{"compound": "NaTbO₂", "space_group": "I4₁/amd", "system": "free holes", "method": "r²SCAN + SOC", "thermoelectric power at 900 K and a carrier density of 1e+18 cm⁻³ [μV/K]": 834, "thermoelectric power at 900 K and a carrier density of 1e+19 cm⁻³ [μV/K]": 636, "thermoelectric power at 900 K and a carrier density of 1e+20 cm⁻³ [μV/K]": 437, "thermoelectric power at 900 K and a carrier density of 1e+21 cm⁻³ [μV/K]": 239}
{"compound": "CoCrSbO6", "space_group": "P42nm", "method": "r²SCAN+U", "rms displacement of O along c at 298 K [angstrom]": 0.060, "square root of the mean-square displacement (MSD) of O along an axis normal to c at 298 K [angstrom]": 0.071}
{"compound": "high-pressure orthorhombic iron tetraphosphide", "method": "r2SCAN meta-GGA", "vibrational free energy F_vib at T = 50 K [meV/atom]": 62, "vibrational free energy F_vib at T = 100 K [meV/atom]": 62, "vibrational free energy F_vib at T = 200 K [meV/atom]": 56, "vibrational free energy F_vib at T = 298 K [meV/atom]": 42, "vibrational free energy F_vib at T = 600 K [meV/atom]": -38, "vibrational free energy F_vib at T = 1000 K [meV/atom]": -201}
{"compound": "Sc₂SiO₅ (scandium monosilicate)", "space_group": "I4₁/amd", "method": "r2SCAN meta-GGA", "first moment of the normalized scandium partial phonon density of states [1/cm]": 277, "first moment of the normalized silicon partial phonon density of states [1/cm]": 582, "first moment of the normalized oxygen partial phonon density of states [1/cm]": 466}
{"compound": "SrAgAs", "space_group": "P6̄2m", "system": "at 300 kelvin", "method": "r2SCAN meta-GGA", "remark": "metallic, and in good metals electrons carry most of the heat; the lattice part leaves out scattering by electrons, so may be too high", "lattice thermal conductivity along the a axis within a single 100 nm grain [W/m·K]": 0.70, "phonon thermal conductivity in the b direction inside one 100 nm grain [W/m·K]": 0.70, "c-axis κ_ph within one 100 nm crystallite [W/m·K]": 1.0}
{"compound": "Cu₂BeSiTe₄", "space_group": "I4̄2m", "method": "r²SCAN + SOC", "remark": "The undoped crystal's own electrons and holes change the coefficient by 10 μV/K or more up to 10¹⁸ per cm³ at 300 K, up to 10¹⁹ at 600 K and up to 10²⁰ at 900 K, and the second set's often at heavier doping and lower temperature too. Those values, of which some even have their sign reversed, hang on the gap, and on giving electrons and holes the same relaxation time. r2SCAN usually makes a gap too narrow. HSE06 gives these bands a gap of 0.64 eV", "300 K intrinsic carrier concentration [per cm³]": 2.1e+17, "600 K intrinsic carrier concentration [per cm³]": 3.9e+18, "900 K intrinsic carrier concentration [per cm³]": 1.6e+19}
{"compound": "RbGa3(SeO3)2F6", "space_group": "P63mc", "method": "r2SCAN meta-GGA", "ion-clamped dielectric constant": 2.57, "ionic contribution to the dielectric constant": 5.69, "optical refractive index": 1.60, "birefringence Δn": 0.061, "reflectivity below the band gap": 0.054, "electronic polarizability α_e [Å³ per formula unit]": 21.5}
{"compound": "orthorhombic lanthanum ytterbium oxide", "space_group": "Pnma", "system": "at 300 kelvin", "method": "r2SCAN meta-GGA", "ω at 50% κ_ph accumulation (100 nm grains) [1/cm]": 58, "ω at 90% κ_ph accumulation (100 nm grains) [1/cm]": 245}